Calculated properties

When C on Al's site next to F on O's site in alpha-Al2O3 [R-3c] (charge +3, spin 1/2, about C1 symmetry, nucleus: O with 3 Al at 1.80 to 1.85 Å, 2.65 Å from the atom with the most spin) is calculated with DD-PBE0 on HSE06 geometries, the isotropic ¹⁷O hyperfine constant A<sub>iso</sub> is -6.33 MHz, the anisotropic ¹⁷O hyperfine coupling constant b (A∥ = a + 2b) is -4.35 MHz, the ¹⁷O quadrupolar coupling constant C<sub>Q</sub> is 3.81 MHz and the N↑ − N↓ in the atom's Voronoi cell is 0.022 electrons.
When polar Pca2₁ HfO<sub>2</sub> with cation-site fractions of 12.5% Sc and 6.25% Mo (stress-free, one quasi-random Hf26Sc4Mo2O64 cell) is calculated with HSE (remark: not checked against measurements), the calculated E<sub>g</sub> (counting any defect levels) is 3.24 eV.
We ran HSE06-D3//r²SCAN+rVV10 on Ta(NtBu)(NEt2)3 adsorbed on a free monolayer of WS2 (coverage 0.72 per nm², intact) (remark: not checked against measurements) and found that its ΔE<sub>ads</sub> (negative means binding) is -1.52 eV.
We ran r²SCAN on PBEsol geometries on interstitial Nb at the 1/2⟨111⟩ screw dislocation in Nb [Im-3m] (Burgers vector 1/2⟨111⟩, line along ⟨111⟩, one defect per 8.5 Å of line) (remark: this method missed its lab check in other metals; may not be converged with the cell's size) and found that its binding energy to the dislocation (positive = attractive) is 0.38 eV.
When the reaction Cu(hfac)2* → Cu(CF3C(O)CC(CF3)O)(hfac)* + H* on Al-terminated θ-CuAl2(001) precovered with 10.9 H per nm² (1.83 nm² cell, hfac: hexafluoroacetylacetonate) is calculated with rev-vdW-DF2 (remark: this method missed its lab check on clean surfaces' barriers; the surface itself rearranges; the layer rearranges into a higher form than its reference, and a lower one may exist; it may split as it lands; the barrier may be too high, as the path starts above the reactants' lowest state; a lower path, on which other bonds change too, may exist; further bonds break past the saddle), the barrier height from the adsorbed reactant to the transition state is 3.61 eV.
When the reaction Ru(acac)2(CO)2* → Ru(CH3C(O)CC(CH3)O)(acac)(CO)2* + H* on Al-terminated RuAl(100) precovered with 14.9 Al per nm² (1.61 nm² cell, acac: acetylacetonate) is calculated with RPBE//rev-vdW-DF2 (remark: the layer is metastable; the clean surface was searched harder than the layer; it binds differently on the clean surface), the TS energy shift, covered minus clean surface, gas-referenced is 2.75 eV.
When the etch step *Si + *NH2 + HBr(g) → *Si-Br + NH3(g) (HBr turning NH2 into NH3; once the site has reacted with 2 HBr) on bare (0001) surface of β-Si<sub>3</sub>N<sub>4</sub> (1.50 nm² cell) is calculated with RPBE//r²SCAN+rVV10 (remark: not checked against measurements; a higher saddle may lie on the way; a ligand bridges two atoms, which the equation doesn't show; includes a rearrangement after desorption; the surface is metastable, as it has a lower form), the max(E<sub>later</sub> − E<sub>earlier</sub>) over all pairs of states on the reaction pathway, desorption included is 1.19 eV.
We ran r²SCAN on HSE06 geometries on Os on the Zr site (OsZr) in m-zirconia (charge -1, spin 1/2, about C1 symmetry, nucleus: O with 3 Zr at 2.14 to 2.29 Å and 1 Os at 2.21 Å, 2.21 Å from the atom with the most spin) and found that its ¹⁷O quadrupolar coupling constant C<sub>Q</sub> is -2.44 MHz and its N↑ − N↓ in the atom's Voronoi cell is 0.017 electrons.